| Compound | System | Functional | CQ(⁷⁵As) [MHz] | Spin density integrated over the atom's Voronoi cell [electrons] |
|---|---|---|---|---|
| AsGa | As_{Ga}, charge +1, spin 1/2, about Td symmetry, nucleus: As with 4 Ga at 2.45 to 2.46 Å, 3.94 Å from the atom with the most spin, mean of 12 alike | r²SCAN on HSE06 geometries | 9.32 | 0.010 |